Calculated properties

Formula & Symmetry & Case & Functional & Remark & Result & experiment \\
\hline
Zn2PCl & P3m1 & - & HSE06 & - & calculated energy band gap 0.44 eV & - \\
sodium manganese(III) oxide (NaMnO2) & #2 & uniaxial strain ∥ [001]: +1% & PET-OMat-S (machine-learned potential) & - & ΔE vs. the undeformed cell 0.525 meV per atom; uniaxial stress (tension positive) 1.442 GPa & - \\
ordered W0.5Mo0.5 & #65 & +0.8% (100) biaxial strain & EAM (force field) & - & lowest zone-center optical phonon frequency (negative if imaginary) 147.8 cm⁻¹ & - \\
CoCu2Al & #10 & - & PBE & without LO-TO splitting & highest Γ-point phonon frequency 333 cm⁻¹ & - \\
Ga5AlAs6 & #8 & - & GFN1-xTB (tight binding) & - & lowest zone-center optical phonon frequency (negative if imaginary) 45.37 cm⁻¹ & - \\
ErGa3 & #221 & under an applied pressure of 15 GPa & PBE & doubtful: the run may have ended in a false, metastable or unconverged electronic or spin state & total magnetic moment per atom 0.63 μ_B/atom & - \\
cubic strontium tin oxide & #221 & - & PBEsol & - & volumetric mass density 6.332 g/cm3; mean NN distance 2.196 angstrom; cell length a 4.055 angstrom; ⟨d⟩ from the Sn site to its 6 NNs 2.028 angstrom & SrSnO3 (orthorhombic, Pnma): density 6.56 g/cm³ (powder, X-ray density) \\
lithium calcium germanate (Li2CaGeO4) & #121 & -1% (001) biaxial strain & PBE & - & electron effective mass m* 0.48 m_e & - \\
Mg3SSeTe & P3m1 & - & PBEsol & - & elastic constant C13 31.62 GPa; elastic constant C33 73.50 GPa; elastic constant C44 10.92 GPa; Poisson's ratio νH in the Hill approximation 0.361; longitudinal sound speed in the polycrystalline material 4.464 km/s; polycrystalline transverse sound velocity 2.081 km/s & - \\
Na2TaNbO6 & R3 & - & r²SCAN & doubtful & minimum distance from Na to its nearest neighbors 2.380 angstrom & - \\
AgCuMn2As2 & #6 & - & PBE & - & D(E) averaged from about 0.4 eV below to about 0.4 eV above EF 0.458 states/eV per atom; maximum local spin moment 3.417 μB & - \\
Ba2In2O5 & I4/mmm & - & MACE-MPA-0 (machine-learned potential) & - & energy relative to the Ima2 phase 135.3 meV per atom & - \\
ZrSn2S6 & #164 & - & HSE06 & - & calculated energy band gap 1.78 eV & - \\
GeTiCSn & #156 & - & MACE-MPA-0 (machine-learned potential) & doubtful: it relaxed to a cell whose proportions differ from the given one's by over 8% & volume per atom 19.0 Å^3/atom & - \\
MgCd2O3 & #164 & - & GW (G0W0 from PBE) & - & calculated energy band gap 1.52 eV & - \\
HfPtS4 & #10 & uniaxial strain ∥ [001]: -3% & GW (G0W0 from PBE) & - & calculated smallest direct gap 1.555 eV & - \\
Y3In2N5 & R-3m & - & PBE & - & lowest zone-center optical phonon frequency (negative if imaginary) 65.46 cm⁻¹; average ε∞ 9.069; zero-frequency electronic refractive index (directional average) 3.011 & - \\
MnFe2Pd9 & #123 & cell parameters taken from MnFe2Ni9 & PBE & - & mean NN distance 2.506 angstrom; ⟨d⟩ from the Pd site to its 12 NNs 2.513 angstrom & - \\
Ti4Nb2CN5 & #164 & - & PBEsol & - & D(E) averaged from about 0.4 eV below to about 0.4 eV above EF 0.351 states/eV per atom & - \\
AgCu2Al2 & #160 & - & r²SCAN & - & D(E) averaged from about 0.2 eV below to about 0.2 eV above EF 0.285 states/eV per atom & - \\
InScAl2N4 & #111 & - & PBEsol & - & volumetric mass density 4.486 g/cm3; mean NN distance 1.967 angstrom; cell length a 4.588 angstrom; c-axis length 4.744 angstrom; ⟨d⟩ from the Sc site to its 4 NNs 2.072 angstrom & - \\
Ni15Al4 & #123 & - & EAM (force field) & - & volume per atom 11.4 Å^3/atom & - \\
wurtzite aluminium arsenide & #186 & -3% (0001) biaxial strain & GW (G0W0 from PBE) & - & calculated smallest direct gap 2.908 eV & unstrained AlAs (F-43m): smallest direct gap 3.02 eV (298 K, at zone centre) \\
CoPd3Ni2Si3 & #156 & - & MACE-MPA-0 (machine-learned potential) & without LO-TO splitting & highest Γ-point phonon frequency 391 cm⁻¹ & - \\